Task: estimate the r2SCAN+U result for cesium palladium plutonium oxide (Cs2PdPu3O12) [#148].
Answer: calculated smallest direct gap 1.19 eV and calculated fundamental gap including spin–orbit effects 1.02 eV

Q: What does r2SCAN+U give for cubic double perovskite Sr2CrTaO6?
A: The magnitude of the Cr quadrupole coupling constant is 0.178 MHz, the highest pure quadrupole resonance frequency of chromium is 0.089 MHz, the EFG tensor eigenvalue V_zz for Ta is -0.09 ×10²¹ V/m², the tantalum electric field gradient (EFG) asymmetry parameter is 0.00, the magnitude of the Ta quadrupole coupling constant is 6.91 MHz and the highest pure quadrupole resonance frequency of tantalum is 1.48 MHz.